1. Ni4In2Sn [R-3m]: vdW-DF-cx calculated energy gap 0.00 eV